Compound & Symmetry & System & Theory & Remark & Result \\
\hline
antiperovskite Sc3InC & Pm-3m & - & MS2 & doubtful & N(E) within ~0.2 eV of E$_F$ 0.106 states/eV per atom \\
eta2-AlCu & - & P$\bar{1}$ symmetry prior to optimization & PBE+D3(BJ) & - & N(E) within ~0.2 eV of E$_F$ 0.205 states/eV per atom \\
MnFeCo$_3$Ni$_3$ & R$\bar{3}$m, no. 166 & ε$_{biax}$ = -1.5% in the (0001) plane & DFT-PBEsol & - & N(E) within ~0.2 eV of E$_F$ 1.159 states/eV per atom; spin polarization around the Fermi energy -7.70 %; maximum site-projected spin moment 2.666 Bohr magnetons; average of the two in-plane principal stresses (tension taken as positive) -8.150 GPa \\
Ga$_2$NAs & P3m1, no. 156 & ε$_{biax}$ = -1% in the (10$\bar{1}$0) plane & SCAN & - & N(E) within ~0.2 eV of E$_F$ 0.128 states/eV per atom \\